Computed values

trigonal Ti2Ni3CuAl2 (space group P3m1) | DFT (r2SCAN) | imaginary part of the dielectric constant due to interband transitions at 3 eV 19 | imaginary part of the dielectric constant due to interband transitions at 5 eV 6.3
orthorhombic La2SnSi2 (space group Cmmm) | DFT (r2SCAN) | lanthanum 5d occupation number per atom 2.2 | lanthanum 5d band centre (filled states only, Fermi level at zero) -2.33 eV | lanthanum 4f occupation number per atom 0.2 | lanthanum 4f band centre (filled states only, Fermi level at zero) -1.55 eV | tin 5s occupation number per atom 1.5 | tin 5s band centre (filled states only, Fermi level at zero) -7.02 eV
monoclinic (O2)Mn2F9 (space group C2/c) | r2SCAN+U+rVV10 | calculated minimum direct energy gap 1.10 eV
KNa(OH)2 (space group I4/mcm) | hybrid DFT (HSE06) | calculated minimum direct energy gap 5.48 eV | calculated electronic band gap Eg with SOC included 5.41 eV